We ran DFT (PBEsol) on trigonal In3Pd2 (P-3m1, #164) and found that its density of states N(E) averaged over approximately EF ± 0.2 eV is 0.297 states/eV per atom, its directionally averaged bare plasma frequency is 5.645 eV, its ωp (basal plane) is 6.032 eV, its bare c-axis plasma frequency ωp,c is 4.776 eV, its direction-averaged ρλ is 14.70 10⁻¹⁶ Ω m² and its in-plane ρ0 × λ (⊥ c) is 13.21 10⁻¹⁶ Ω m².
We ran DFT (r2SCAN) on MnP-type NiSi (Pnma) (+0.75% uniaxial strain along [010]) and found that its density of states N(E) averaged over approximately EF ± 0.2 eV is 0.256 states/eV per atom, its strain energy Es is 0.294 meV/atom and its applied uniaxial stress (σ > 0 for tension) is 1.158 GPa.
When Ca2Ag3La (P4/mmm) (on the lattice of Ca2Mg3La) is calculated with HSEsol+SOC, the density of states N(E) averaged over approximately EF ± 0.2 eV is 0.595 states/eV per atom.
When hexagonal AlCuTa (P-62m, #189) is calculated with DFT (LDA), the density of states N(E) averaged over approximately EF ± 0.2 eV is 0.550 states/eV per atom.
When In2Al2GaN4As (Imm2) is calculated with BEEF-vdW, the density of states N(E) averaged over approximately EF ± 0.2 eV is 0.052 states/eV per atom.
When hexagonal CoTi3Zr3Se2 (P-62m, #189) is calculated with rev-vdW-DF2, the density of states N(E) averaged over approximately EF ± 0.2 eV is 0.765 states/eV per atom.
When PbSi3Ge4 (R3m) is calculated with LAK, the density of states N(E) averaged over approximately EF ± 0.2 eV is 0.100 states/eV per atom.
We ran WC+SOC on IrNiCuAl3 (P4mm) and found that its density of states N(E) averaged over approximately EF ± 0.2 eV is 0.244 states/eV per atom.
When ScGe2BiSe5 (P3m1) is calculated with r²SCAN+rVV10, the density of states N(E) averaged over approximately EF ± 0.2 eV is 0.201 states/eV per atom.
We ran hybrid DFT (HSE06) on cubic GaRhRuZr (F-43m, #216) ([110], [001] shear strain component = +1.12%) and found that its density of states N(E) averaged over approximately EF ± 0.2 eV is 0.038 states/eV per atom, its strain energy Es is 0.700 meV/atom and its τ_shear is 1.311 GPa.
When hexagonal Al3PtHf3Si2 (P-62m, #189) is calculated with DFT (PBEsol), the density of states N(E) averaged over approximately EF ± 0.2 eV is 0.746 states/eV per atom, the shear modulus (VRH average) is 52.17 GPa, the Hill-averaged Young's modulus is 139.9 GPa, the C11 is 187.2 GPa, the C12 is 113.6 GPa and the C13 is 126.9 GPa.
When rhombohedral In2Al3As3Bi2 (R3m, #160) (with the lattice vectors of In2Al3As3Sb2) is calculated with optB88-vdW, the density of states N(E) averaged over approximately EF ± 0.2 eV is 0.110 states/eV per atom.